Simulation summary

1. SrInGaSe4 [I222]: r²SCAN+D4 mean electronic relative permittivity 5.993, long-wavelength refractive index (mean over directions) 2.448
2. Sc2Te [I4/mmm], +1.5% biaxial strain in the (001) plane: LDA volume 21.6 Å³ per atom
3. LuSc3S4F4 [I4mm]: OFR2 volume 13.9 Å³ per atom
4. Cs2AuCdI [P4/nmm]: PET-OMat-S (machine-learned potential) volume 49.5 Å³ per atom
5. AgAuS4Y2 [Pm]: r²SCAN+D3(BJ) (remark: doubtful: the cell and its end members may not have kept one structure) energy of mixing from YAgS2 and YAuS2 in the P2/m structure 4.712 meV/atom
6. 2H-CuO2Y [P6_3/mmc], +0.8% uniaxial strain along [0001]: r2SCAN mean transverse strain -0.283 %
7. CuIrMg4 [I422], at 10 GPa: r2SCAN volume 16.1 Å³ per atom
8. Al4RuTi [Amm2]: r2SCAN density 4.786 g/cm³, mean distance to the nearest neighbour 2.591 Å, lattice constant a 3.885 Å, lattice constant b 3.969 Å, lattice constant c 11.56 Å, mean distance from the Ru site to its 12 nearest neighbours 2.750 Å